CdSnBi2 (Fm-3m)
functional: PBEsol+D3
near-Fermi-level density of states (DOS, window half-width ≈ 0.2 eV): 0.589 states/eV per atom
mean Fermi velocity ⟨vF⟩: 8.495 10⁵ m/s

Fe4CoPt3B4 (Amm2)
functional: PET-OMat-S (machine-learned potential)
remark: without LO-TO splitting
highest optical phonon frequency at Γ: 542 1/cm

Ag5FBr4 (I4/mmm)
functional: r2SCAN meta-GGA
volume per atom: 23.7 Å3/atom

NbS (I41md)
functional: RPA@r²SCAN
formation energy from the elements: -1.13 eV/atom